Simulation summary

RPBE ΔSCF on r2SCAN+rVV10 geometries gives a surface W atom (bonded to 10 W, and to 2 F of the adsorbate; 0.1 Å above the adsorbate-free surface's top heavy atom; one of 2 alike) beside reacted SF4 (split into S (on W) and 4 × F (on W)) on bare W(110) slab (adsorbate coverage of 0.88 per nm²) (remark: its lab check passed, but had no case like this; other products may be lower) a W 4f7/2 BE (vs. E_F, one-point calibration to experiment) of 31.52 eV and a XPS chemical shift of W 4f7/2 from the substrate component of 0.12 eV. r2SCAN ΔSCF on r2SCAN+rVV10 geometries predicts that a W atom (bonded to O and 4 Cl, and to O of the surface) of intact adsorbed WOCl4 on bare α-Al2O3(0001) (coverage 0.73 per nm²) (remark: its lab check passed, but had no case like this; partly dissociated, with a bond stretched by over 18%; its calibration, in a metal, may not carry over; at best metastable, as a reacted form is lower; a bond of the surface opens; less sure, as electrons probably drifted into a level that the hole pulls down; functionals disagree widely; less sure for a transition metal in a compound) has an E_B(W 4f7/2) (adsorbate-free surface E_vac = 0, calibrated to one experimental line) of 41.18 eV.